Crystal  Symmetry  System  Theory  Remark  Result
RaSrLuTaO6  I-4, No. 82  -  DFT-r2SCAN  -  enthalpy of formation -3.42 eV atom⁻¹
NaLi2LaBi2  P-3m1  -  DFT-r2SCAN  -  enthalpy of formation -0.87 eV atom⁻¹
Ra3FeO5  I4/mcm  -  DFT-r2SCAN  -  highest magnetic moment on any atom 2.83 μB; magnetisation μ0M 0.00 T; energy by which FM order is favored over the best competing order -1 meV per magnetic atom
Li3FeNbO5  P-1, No. 2  -  r2SCAN+U  the magnetic order is undecided  highest magnetic moment on any atom 3.39 μB; magnetisation μ0M 0.00 T; energy by which FM order is favored over the best competing order 0.0 meV per magnetic atom
NaGeCl3  R3c  -  r2SCAN+rVV10  -  net magnetic moment μ 0.00 Bohr magnetons per atom
W4MnB5  Cmcm, No. 63  -  DFT-r2SCAN  the magnetic order is undecided  highest magnetic moment on any atom 2.69 μB; magnetisation μ0M 0.00 T; magnitude of the spin polarization at the Fermi level 0.0 %; energy by which FM order is favored over the best competing order -1 meV per magnetic atom
Ta3Rh2IrSn3  Imm2, No. 44  temperature: 300, doping: 20  scattering in proportion to the density of states in r2SCAN with spin-orbit coupling  -  thermopower at 300 K for electron doping of 10²⁰ cm⁻³ in the DOS scattering model -57 uV/K; Seebeck coefficient at 300 K and a hole concentration of 10²⁰ cm⁻³ (scattering rate proportional to the DOS) 267 uV/K
Li2HfCl4F2  I4/mmm, No. 139  -  r2SCAN+rVV10  -  net magnetic moment μ 0.00 Bohr magnetons per atom
Eu2AlTaO6  Fm-3m, No. 225  -  DFT-r2SCAN  -  shear elastic modulus 113.3 GPa; Young's modulus (Y) 285 GPa
AlOF  I41md, No. 109  -  r2SCAN+D4  -  average volume per atom 10.1 Å³ per atom
Pb2InO3Br  P2221, No. 17  -  r2SCAN+rVV10  -  volumetric mass density 8.21 g/cm³; decomposition energy ΔEd (compound minus competing phases) 80 meV per atom; cohesion energy 4.11 eV atom⁻¹
ordered PbTe0.8Se0.2  I4/mmm, No. 139  -  DFT-HSE06  -  calculated minimum direct band gap 0.86 eV